- hydroxylated α-Al2O3(0001) with 15.3 bridging OH/nm², reaction O-H* + SiH(NMe2)3 → O-SiH(NMe2)2* + HNMe2 (first ligand exchange), periodic surface cell, 1.37 nm²: r²SCAN+rVV10 (remark: not checked against measurements) reaction energy (from the separated reactants to the separated products, at the best site found) -1.02 eV
- N3≡Ga• + SH near the polar-face SiO2/GaN interface, 0.6 Å from the SiO2/Ga-face GaN(0001) interface (interface 1), on the GaN side: HISS (remark: one site in one model; a metastable level in HSE06; a lower structure may be missing; the passivant also bonds to other atoms; a nearby site is lower; a lower state of another sort isn't counted; its depth differs with its charge; the same calculation in HSE06 missed its lab check) transition level above valence band of GaN (+2/+1) 1.43 eV, transition level above valence band of GaN (+1/0) 0.45 eV
- amorphous In-Ga-Zn oxide (In:Ga:Zn = 2:1:3), O atom (neighbours Ga at 1.85 Å (which has 4 O), Zn at 2.08 Å (4 O), Zn at 2.15 Å (4 O), In at 2.17 Å (6 O); 2.29 Å from the defect) at an O vacancy holding one H (charge +1; as H on metal; the missing O was bonded to 1 Ga and 2 Zn; nearest metals Ga at 1.8 Å, Zn at 1.9 Å, Zn at 2.1 Å, Zn at 2.9 Å and Ga at 3.3 Å): HSE06 ΔSCF on r²SCAN geometries (remark: not checked against measurements; a learned potential made the glass; without the cell's charged background, about 0.2 eV higher per unit of positive charge) core-level O 1s binding-energy shift (relative to its element's mean in the defect-free film) 0.20 eV
- thermal atomic layer deposition of nickel on Ni(111) from allyl(cyclopentadienyl)nickel, then HI, then H2, doses: 10 Pa for 2 s then 100 Pa for 10 s then 100 Pa for 10 s, with 5 s purges: a mean-field microkinetic model on optB88-vdW//rev-vdW-DF2 (worse than guessing on published processes) (remark: this model missed its lab check; the model has no sink for the precursor's carbon, so any that stays limits growth; no growth of Ni, with solid C favoured; that may be false, as this functional puts deposition too far uphill) net Ni growth per cycle (100 °C) 0.058 atoms/nm²
- cubic In2O3, In-site Mg adjacent to In-site Ti, charge +1, spin 1/2, on the In site with 6 O at a mean 2.18 Å and the In site with 6 O at a mean 2.19 Å, about C1 symmetry, nucleus: In with 6 O at 2.12 to 2.36 Å, 2.36 Å from the atom with the most spin: PBEsol on HSE06 geometries (remark: a lower, rearranged state exists) quadrupole coupling eQVzz/h of ¹¹⁵In 230 MHz, net spin on the atom (in its Voronoi cell) -0.003 electrons
- amorphous In-Ga-Zn-O (In:Ga:Zn = 3:2:1), O atom (bonded to 3 In; 3.25 Å from the defect) at interstitial H (charge +1; as a hydroxyl; nearest metals Ga at 2.5 Å, In at 2.6 Å, In at 2.8 Å, In at 3.1 Å and In at 3.3 Å): r2SCAN meta-GGA (remark: such values missed their lab check; a learned potential made the glass) quadrupole coupling C_Q of ¹⁷O 5.77 MHz, field-gradient asymmetry η 0.42
- ordered Ga0.875Al0.125As [F-43m], Ga-site Zr, ordered alloy, 24g site, 4 As neighbours at a mean 2.46 Å: r²SCAN with HSE06 band edges (remark: such peaks were too low in GaN; this method missed its lab check on levels) emission peak if radiative (hole capture at charge 0) 1.01 eV
- BN [F-43m], C on N's site, net spin 0 μB at charge +1 and 1 μB at charge 0: r2SCAN meta-GGA (remark: one charge would lose its carrier to a band) mass-weighted displacement ΔQ between the charge states (+1/0) 0.45 amu^½ Å, largest displacement of an atom between the charge states (+1/0) 0.08 Å
- TS2 for Si–N bond cleavage in Si(NH2)(OH)2–NHSiH3 (silicon nitride cluster model) by H2PO4⁻ in water, 3 further explicit waters, etchant at 1 mol/L, associative path; at this point: H transfer: B3LYP-D4/C-PCM Si-N distance (bond to the leaving group) 1.879 Å, magnitude of the imaginary frequency 950 cm-1
- amorphous In-Ga oxide (In:Ga = 1:1), Ga atom (neighbours O at 1.80, 1.83, 1.84 and 2.00 Å; nearest metal Ga at 2.77 Å; 2.45 Å from the defect) at an O vacancy (charge +2; the missing O was bonded to 1 In and 2 Ga; nearest metals In at 2.2 Å, Ga at 2.4 Å, Ga at 2.8 Å, In at 2.9 Å and In at 3.4 Å): HSE06 ΔSCF on r²SCAN geometries (remark: not checked against measurements; a learned potential made the glass; includes a lasting rearrangement of the glass; without the cell's charged background, about 0.2 eV higher per unit of positive charge) core-level Ga 2p binding-energy shift (relative to its element's mean in the defect-free film) 0.51 eV
- amorphous Si3N4 with 4.3 NH2 and 4.3 NH per nm², loss peak (mostly the N-H stretch of NH bonded to two Si) in the infrared difference spectrum (after less before, reacting groups only, field normal to the surface, 20 cm-1 line width) of the step N-H* + SiMe3(NMe2) → N-SiMe3* + HNMe2, 1.2 nm² cell: r²SCAN+rVV10 (remark: not checked against measurements; one small patch, and a learned potential made the glass; the product may have lower forms) infrared intensity lost (per cell, as that of one line of the same height) 2.0 km/mol
- a (001) superlattice of perovskite BaTiO3 and CaTiO3, 1 and 1 cation planes in turn, stress-free, space group Pmm2: r²SCAN+rVV10 (remark: not checked against measurements) largest displacement of O from its ideal site 0.12 Å